Simulation summary

Calculations on a (10-10)-oriented Y2ZrIr3 surface [P63/mmc] (film 4.9 angstroms in thickness) with DFT-LDA (remark: doubtful: it includes the strain energy of another functional's geometry) yield a surface energy σ of 2.34 J/m2.
With DFT (r2SCAN), we obtain for Ti2Te [I4/mmm] a density of states within about 0.4 eV of the Fermi energy of 0.805 states/eV per atom.
With PET-OMat-S (machine-learned potential), we obtain for a (100)-oriented Sc2InN3 surface [P4/nmm] (film 9.6 angstroms in thickness) a surface energy σ of 2.08 J/m2.
With hybrid DFT (HSE06), we obtain for a (100)-oriented TiTa2NbC4 surface [I-4m2] (film 8.8 angstroms in thickness) a density of states within about 0.2 eV of the Fermi energy of 0.235 states/eV per atom.
Calculations on a neutral vacant S site (site 3 of 8) in ordered Hg0.125Zn0.875S [Cm] (simulation box of 32 atoms) with r2SCANh yield a calculated width of the largest electronic gap close to EF of 2.421 eV and a calculated energy gap between occupied and unoccupied states of 2.421 eV.
With SCAN, we obtain for HfNbZr2Ti4As4 [Amm2] (remark: doubtful: it includes the strain energy of another functional's geometry) a ΔHf of -0.96 eV/atom.
Calculations on a (10-11)-oriented Ti7Co6 surface [R-3m] (film 12.5 angstroms in thickness) with MACE-MPA-0 (machine-learned potential) yield a surface energy σ of 2.33 J/m2.
With DFT (r2SCAN), we obtain for a (100)-oriented LaNi2BiAs surface [P4/nmm] (film 8.8 angstroms in thickness) (remark: doubtful: the cells may differ in a second way, such as a distortion that only some of them made, so their differences needn't come from the stated change) a surface energy σ of 0.80 J/m2.
Calculations on Ge replacing Si in Ni6BSi2 [P31m] (1 of 6 replaced) with DFT (PBEsol) yield a density of states within about 0.4 eV of the Fermi energy of 0.494 states/eV per atom.
With DFT (r2SCAN), we obtain for Ti2Ir13Rh [P42/mcm] (middle pair) a d_min(Rh–Rh) of 3.843 Å.
Calculations on neutral Ga on the Rh site (next to 4 Ga, 1 Ge and 8 Rh) in Rh5Ga2Ge [Pbam] (32-atom supercell, referenced to the pure elements) with r2SCAN+rVV10 (remark: doubtful: it includes the strain energy of another functional's geometry) yield a ΔEf of -0.08 eV.
With DFT (PBEsol), we obtain for a neutral vacant Cr site (site 2 of 3) in KCr5Se8 [C2/m] (simulation box of 28 atoms) (remark: doubtful: it relaxed to a cell whose proportions differ from the given one's by over 8%) a net spin magnetization integrated over the cell of 24.05 μB and a largest single-site spin moment (m_max) of 2.817 μB.